ordered AlP$_{0.5}$As$_{0.5}$ in P3m1, external pressure of 0.5 GPa by PET-MAD-S 1.6 (machine-learned potential) → mean lattice thermal conductivity at 300 K 65.06 W/(m K), lattice thermal conductivity across the c axis at 300 K 72.05 W/(m K), lattice thermal conductivity along the c axis at 300 K 51.07 W/(m K), mean lattice thermal conductivity at 300 K with a single isotope of each element 65.06 W/(m K)
RuAl$_2$ in Fddd, ε$_{biax}$ = -1% in the (001) plane by PET-MAD-S 1.6 (machine-learned potential) → lowest optical phonon at the zone centre (negative if imaginary) 127.9 cm⁻¹
ZrSSe in P$\bar{3}$m1, at the lattice parameters of PtSSe by HSE06+D3(BJ) (remark: doubtful: it relaxed to a cell whose proportions differ from the given one's by over 8%) → computed band gap 0.0 eV; vs experiment: ZrSSe (P-3m1): band gap 1.46 eV (single crystal, n-type, approximate)
FrFeF$_6$ in R$\bar{3}$m by HSE03 (remark: doubtful) → hole mass (harmonic mean over directions) 6.725 m_e